First-principles data

Within PBE+D3(BJ), a sheet of Ga2SeS [P3m1] (1 layer) (remark: doubtful) is found to have a conduction band minimum below the vacuum level of 3.7 eV.
Within PBEsol, MoNiAl4 [I4/mmm] is found to have a mean atomic volume of 17 Å3/atom.
Within HSE06, a neutral native Sb interstitial in InGaAlSb3 [Imm2, no. 44] (supercell of 30 atoms) (remark: doubtful) is found to have a total spin moment ms of the cell of 1 Bohr magnetons.
Within LDA, a (11-20)-oriented CuPt-ordered InGaSb2 surface [R3m, no. 160] (4.5 Å thick layer) (remark: doubtful: it includes the strain energy of another functional's geometry) is found to have an E_surf of 0.5 J m⁻².
a (001)-oriented CaGe surface [Cmcm, no. 63] (11.8 Å thick layer) was studied in PBE, where its theoretical electronic band gap equals 0.0 eV.
Within PET-MAD-S 1.6+D3(BJ) (machine-learned potential), Cs2Pb2Br5Cl [I4/mmm, no. 139] is found to have a mean atomic volume of 40 Å3/atom.
Within PBEsol, a (111) film of MnPt3 (about 9 Å thick, with Nb for the outermost Mn) is found to have a work function φ of 5.5 eV.
a (100)-oriented orthorhombic Cu2GeSe3 surface (7.9 Å thick layer) was studied in PBEsol, where its E_surf equals 0.4 J m⁻².
Be5ZnO6 [Cm, no. 8] was studied in PBE, where its mean atomic volume equals 8 Å3/atom.
Within WC, a (10-10)-oriented NiAs-type VP surface (10.7 Å thick layer) is found to have a work function φ of 4.8 eV.
Within PBEsol, the (100) surface of PtPdSi2 [Pmn21] (7.1 Å film) is found to have a work function φ of 4.8 eV.
Within PBE, Li on the Mg site in Mg4SiGe [P4/mmm, no. 123] (1 of 16 replaced) is found to have an a of 4.507 Å, a unit-cell parameter c of 6.377 Å, a mean dopant-site bond length (CN = 4) of 2.764 Å and a volumetric strain based on volume per atom of -0.464 %.
Within r²SCAN, a (001)-oriented MnP-type NiSi surface (11.3 Å thick layer) is found to have a DOS within ~0.2 eV of EF of 0.359 states/eV per atom.
Within PBE+D3(BJ), a (010)-oriented InAlGa2P4 surface [Cm, no. 8] (5.9 Å thick layer) is found to have a theoretical minimum direct energy gap of 1.186 eV.
YSc3Cu4 [Im-3m, no. 229] was studied in PET-OMAD-S (machine-learned potential), where its mean atomic volume equals 17 Å3/atom.
Within GFN1-xTB (tight binding), NbSSe [P3m1, no. 156] is found to have a DOS within ~0.4 eV of EF of 1.034 states/eV per atom.
As substituting for Sn in Au2In3Sn [R3m] (1 in 4) was studied in PBEsol, where its DOS within ~0.4 eV of EF equals 0.350 states/eV per atom.
a (110)-oriented bcc Fe surface (9.9 Å thick layer) was studied in PBE, where its theoretical electronic band gap equals 0.0 eV. In the lab, bulk Fe (Im-3m) shows a band gap of 0 eV (a metal, no gap).
GeBiSbTe4 [Pm, no. 6] was studied in r²SCAN+rVV10 (remark: doubtful: it includes the strain energy of another functional's geometry), where its formation energy from the elements equals -0.1 eV/atom.
Si substituting for Ga (site 4 of 7) in Ga7AlP3As5 [Pm] (14.3% Si) was studied in MS2 (remark: doubtful), where its theoretical largest gap near EF equals 0.856 eV.
a (11-20)-oriented GaAlP2 surface [P3m1, no. 156] (5.8 Å thick layer) was studied in PET-OMat-S (machine-learned potential), where its E_surf equals 0.8 J m⁻².
P substituting for Te in PdTe2 [Pa-3] (1 in 16) was studied in rev-vdW-DF2, where its a equals 6.595 Å, its mean dopant-site bond length (CN = 4) equals 2.552 Å and its volumetric strain based on volume per atom equals -1.990 %.
Within HSE06@PBE, a (010)-oriented Be3ZnSTeSe2 surface [Cm, no. 8] (15.2 Å thick layer) is found to have a conduction band minimum below the vacuum level of 3.7 eV.
The neutral O vacancy in GeO2 [P4_32_12, no. 96] (oxygen-rich, 24 atoms/cell) was studied in rev-vdW-DF2 (remark: doubtful: it includes the strain energy of another functional's geometry), where its ΔEf equals 3.0 eV.